Calculated properties

MoMnI6 (P312, no. 149) was studied in r2SCAN+U+rVV10, where its net moment equals 0.88 μB per atom.
Within r2SCAN+rVV10, MoO3H3 (P-1, no. 2) is found to have a net moment of 0.00 μB per atom.
Within r2SCAN+U, PdFeF6 (P4/mmm, no. 123) is found to have a net moment of 0.00 μB per atom.
GaCa2As (Cmcm, no. 63) was studied in DFT-r2SCAN, where its net moment equals 0.00 μB per atom.